Calculated properties

At the DFT-HSE06 level, Sr replacing K in ordered K0.5Na0.5C (Pnma) (1 in 8) shows a computed max. energy gap near E_F of 4.309 eV, a computed occupied-unoccupied gap of 0.346 eV, a cell spin magnetic moment of 1 μB and a largest local spin magnetic moment μ_spin of 0.117 μB.

At the DFT-PBEsol level, Co replacing vanadium in Nb4VC2N3 (P3m1) (1 in 4) (remark: doubtful) shows a cell spin magnetic moment of 0.734 μB.

At the DFT-r2SCAN level, a (001) slab of Ra2GeO4 (I4/mmm) (13.3 Å film) shows an ionization potential of 2.81 eV.

At the DFT (LDA) level, a neutral Se-on-Tl antisite in LaTlSe2 (R-3m) (28-atom cell, from the pure elements) (remark: doubtful: it includes the strain energy of another functional's geometry) shows an energy of formation of 3.15 eV.